{"formula": "orthorhombic Cu2GeSe3", "sg": "Imm2", "case": "Ru substituting for Cu, 1 in 10", "xc": "HSE06", "substitution energy E_sub [eV]": 2.00}
{"formula": "paramontroseite VO2", "case": "(100) surface plane, 13.9 Å slab", "observed": "VO2 (P21/c): work function = 4.81 eV", "xc": "r2SCAN", "E_vac − EF [eV]": 5.94}
{"formula": "SrScPO", "sg": "Pmc2_1, orthorhombic", "case": "neutral oxygen self-interstitial (O_i), relative to the pure elements, supercell of 32 atoms", "xc": "rev-vdW-DF2", "remark": "doubtful: it includes the strain energy of another functional's geometry", "formation energy E_f [eV]": -2.89}
{"formula": "V2MnCo9", "sg": "P4/mmm, tetragonal", "case": "neutral cobalt-on-manganese antisite (Co_Mn), relative to the pure elements, supercell of 48 atoms", "xc": "MACE-MPA-0 (machine-learned potential)", "formation energy E_f [eV]": 0.14}
{"formula": "Ba2SeTe", "sg": "Pmmn", "case": "(100) surface, 11.9 Å film", "xc": "TASK", "E_vac − E_VBM [eV]": 3.89}
{"formula": "V2Pt9Au", "sg": "P4/mmm, tetragonal", "case": "neutral platinum vacancy (Vac_Pt) (site 1 of 4), simulation box of 24 atoms", "xc": "PBEsol", "electronic density of states near the Fermi level (within about 0.4 eV) [states/eV per atom]": 1.012, "near-EF spin polarization [%]": 12.52, "largest local magnetic moment (spin contribution) [Bohr magnetons]": 0.281}
{"formula": "Zn7Al", "sg": "Fm-3m, cubic", "case": "mercury substitutional on aluminum (Hg_Al), 1 out of 4", "xc": "r2SCAN", "a [Å]": 7.796, "⟨d⟩ from the doped site to its 12 NNs [Å]": 2.811, "relative change in volume per atom [%]": 1.290}
{"formula": "Sc10As3Se3", "sg": "P-62m", "case": "neutral Se vacancy, 32-atom cell, from the pure elements", "xc": "PBEsol", "formation energy E_f [eV]": 4.47}
{"formula": "TaV3Pt8Ni4", "sg": "I222", "xc": "r2SCAN", "magnetization M [μ_B/atom]": 0.13}
{"formula": "ThFe2Ge2", "sg": "I4/mmm, tetragonal", "case": "indium substitutional on germanium (In_Ge), 1 out of 10", "xc": "r2SCAN", "a [Å]": 4.148, "c [Å]": 9.806, "⟨d⟩ from the doped site to its 4 NNs [Å]": 2.510, "relative change in volume per atom [%]": 2.076}
{"formula": "Li3AlGa2O6", "sg": "Cm, monoclinic", "xc": "PBEsol", "vt (polycrystal) [km s⁻¹]": 3.320, "elastic-constant Debye temperature TD [K]": 503.2}
{"formula": "L12 TiAl3", "case": "magnesium substitutional on titanium (Mg_Ti), 1 out of 8", "xc": "HSE06", "electronic density of states near the Fermi level (within about 0.4 eV) [states/eV per atom]": 0.418}